Computed values

HSEsol run on Mg6ZnGa (I4/mmm, #139) finished: electronic DOS in a window of about ±0.2 eV centered on the Fermi energy = 0.330 states/eV per atom
GGA-PBEsol run on Mg2B (P-3m1, #164) finished: electronic DOS in a window of about ±0.2 eV centered on the Fermi energy = 0.317 states/eV per atom, arithmetic mean of the Voigt and Reuss shear moduli = 39.70 GPa, Young's modulus (Voigt–Reuss–Hill average) = 99.24 GPa, C11 = 180.4 GPa, C12 = 30.50 GPa, C13 = 23.73 GPa
OFR2 run on NbNi2Si2 (I4/mmm, #139), in the ZrNi2Si2 lattice finished: electronic DOS in a window of about ±0.2 eV centered on the Fermi energy = 0.567 states/eV per atom
HSE06 hybrid DFT run on Y4LaAl5 (P4/mmm) finished: electronic DOS in a window of about ±0.2 eV centered on the Fermi energy = 0.285 states/eV per atom
GGA-PBEsol run on Ta4AlW5 (P4/mmm), +1% biaxial strain in the (001) plane, other dimensions held finished: electronic DOS in a window of about ±0.2 eV centered on the Fermi energy = 0.711 states/eV per atom, strain energy E_s = 5.464 meV/atom, average in-plane stress (tensile positive) = 5.402 GPa
HSE03 run on Nb2Fe3Co (R-3m) finished: electronic DOS in a window of about ±0.2 eV centered on the Fermi energy = 0.766 states/eV per atom, near-E_F spin polarization = 64.07 %, maximum atom-resolved spin moment = 3.200 μ_B
HISS run on LaPd2In (R-3m, #166) finished: electronic DOS in a window of about ±0.2 eV centered on the Fermi energy = 0.426 states/eV per atom, ⟨v_F⟩ = 6.901 10⁵ m/s, arithmetic mean of the Voigt and Reuss shear moduli = 32.21 GPa, Young's modulus (Voigt–Reuss–Hill average) = 85.27 GPa, C11 = 145.2 GPa, C12 = 70.85 GPa
LDA (VWN) run on TiRuNi2 (P4/mmm) finished: electronic DOS in a window of about ±0.2 eV centered on the Fermi energy = 1.184 states/eV per atom, ⟨v_F⟩ = 2.412 10⁵ m/s
rev-vdW-DF2 run on Hf2GaSb3 (P-4m2, #115) finished: electronic DOS in a window of about ±0.2 eV centered on the Fermi energy = 0.390 states/eV per atom
GGA-PBEsol run on ZrV3B4 (Pmm2, #25) finished: electronic DOS in a window of about ±0.2 eV centered on the Fermi energy = 0.323 states/eV per atom, arithmetic mean of the Voigt and Reuss shear moduli = 192.8 GPa, Young's modulus (Voigt–Reuss–Hill average) = 458.1 GPa, VRH Poisson's ratio = 0.188, polycrystalline longitudinal elastic wave velocity v_l = 9.161 km/s, transverse sound velocity v_t of the polycrystalline aggregate = 5.678 km/s
r2SCAN meta-GGA run on ZrTiVS6 (P3m1) finished: electronic DOS in a window of about ±0.2 eV centered on the Fermi energy = 0.207 states/eV per atom, near-E_F spin polarization = 87.99 %, maximum atom-resolved spin moment = 1.246 μ_B
DFT-LDA run on ZrTiNi2Cu2In2 (P-4m2, #115), in the ZrTiPd2Cu2In2 lattice finished: electronic DOS in a window of about ±0.2 eV centered on the Fermi energy = 0.551 states/eV per atom
GGA-PBEsol run on Sn3Si2C3 (Fmm2, #42) (remark: doubtful: it relaxed to a cell whose proportions differ from the given one's by over 8%) finished: electronic DOS in a window of about ±0.2 eV centered on the Fermi energy = 0.549 states/eV per atom
DFT-LDA run on Sr3MgO (Pm-3m, #221) (remark: doubtful) finished: electronic DOS in a window of about ±0.2 eV centered on the Fermi energy = 0.821 states/eV per atom
v2-sregTM run on Ga5N2AsSb2 (R3m, #160) finished: electronic DOS in a window of about ±0.2 eV centered on the Fermi energy = 0.155 states/eV per atom
DFT-LDA run on Cu3AsTe4 (I-42m), -2% uniaxial strain along [100] finished: electronic DOS in a window of about ±0.2 eV centered on the Fermi energy = 0.443 states/eV per atom
vdW-DF3-opt1 run on HfAuSn (F-43m) finished: electronic DOS in a window of about ±0.2 eV centered on the Fermi energy = 0.713 states/eV per atom, ⟨v_F⟩ = 4.316 10⁵ m/s
HSE06 hybrid DFT run on ScAu3Al2 (P4/mmm, #123) finished: electronic DOS in a window of about ±0.2 eV centered on the Fermi energy = 0.277 states/eV per atom
r2SCAN meta-GGA run on Hf2W3Mn (R-3m, #166), in the Hf2Cr3Mn lattice finished: electronic DOS in a window of about ±0.2 eV centered on the Fermi energy = 0.536 states/eV per atom
HSE06+D3(BJ) run on HgSbP (Cm), +0.8% uniaxial strain along [010] finished: electronic DOS in a window of about ±0.2 eV centered on the Fermi energy = 0.060 states/eV per atom
vdW-DF2 run on Nb2Ti2CN2 (Imm2) finished: electronic DOS in a window of about ±0.2 eV centered on the Fermi energy = 0.539 states/eV per atom
GGA-PBEsol run on cobalt digermanide (I4/mcm, #140) finished: electronic DOS in a window of about ±0.2 eV centered on the Fermi energy = 0.423 states/eV per atom, unscreened plasma energy averaged over polarisation directions = 4.815 eV, Drude plasma frequency for light polarized in the basal plane = 5.174 eV, ω_p ∥ c = 4.002 eV, ⟨ρλ⟩ (orientational average) = 12.47 10⁻¹⁶ Ω m², resistivity–mean free path product in the basal plane = 11.14 10⁻¹⁶ Ω m²
GGA-PBEsol run on Pt2AgCu5 (I4/mmm, #139) finished: electronic DOS in a window of about ±0.2 eV centered on the Fermi energy = 0.384 states/eV per atom, arithmetic mean of the Voigt and Reuss shear moduli = 59.09 GPa, Young's modulus (Voigt–Reuss–Hill average) = 160.5 GPa, C11 = 284.0 GPa, C12 = 117.1 GPa, C13 = 172.2 GPa
vdW-DF3-opt2 run on YCu2Si2 (I4/mmm, #139) finished: electronic DOS in a window of about ±0.2 eV centered on the Fermi energy = 0.234 states/eV per atom
WC run on ZrGaAl2 (I4/mmm, #139), at a pressure of 5 GPa finished: electronic DOS in a window of about ±0.2 eV centered on the Fermi energy = 0.306 states/eV per atom, ⟨v_F⟩ = 6.687 10⁵ m/s
DFT-LDA run on Pd (Fm-3m) finished: electronic DOS in a window of about ±0.2 eV centered on the Fermi energy = 2.131 states/eV per atom, ⟨v_F⟩ = 3.081 10⁵ m/s, arithmetic mean of the Voigt and Reuss shear moduli = 56.38 GPa, Young's modulus (Voigt–Reuss–Hill average) = 156.1 GPa, C11 = 271.4 GPa, C12 = 203.1 GPa; vs expt.: shear modulus = 43.44 GPa (fcc (A1)), Young's modulus = 112 GPa (fcc, 298 K), C11 = 227 GPa (cubic, single crystal, 298 K, adiabatic), C12 = 174.15 GPa (single crystal, 220 K)
GGA-PBEsol run on TiTaGaC (P-3m1, #164) finished: electronic DOS in a window of about ±0.2 eV centered on the Fermi energy = 0.289 states/eV per atom, arithmetic mean of the Voigt and Reuss shear moduli = 123.0 GPa, Young's modulus (Voigt–Reuss–Hill average) = 300.2 GPa, C11 = 343.3 GPa, C12 = 96.89 GPa, C13 = 106.0 GPa
MS-PBEl run on NbVN2 (P3m1, #156) finished: electronic DOS in a window of about ±0.2 eV centered on the Fermi energy = 0.427 states/eV per atom, ⟨v_F⟩ = 2.872 10⁵ m/s
HSE06 hybrid DFT run on Hf2CoN (Cmcm, #63) finished: electronic DOS in a window of about ±0.2 eV centered on the Fermi energy = 0.372 states/eV per atom
SCAN run on PdCu4Bi (F-43m, #216), in the PdCu4Sb lattice finished: electronic DOS in a window of about ±0.2 eV centered on the Fermi energy = 0.359 states/eV per atom
SG4 run on MgY4Zn2Al (R-3m, #166) finished: electronic DOS in a window of about ±0.2 eV centered on the Fermi energy = 0.986 states/eV per atom
r2SCAN meta-GGA run on Mo2Al3 (Fdd2, #43) finished: electronic DOS in a window of about ±0.2 eV centered on the Fermi energy = 0.614 states/eV per atom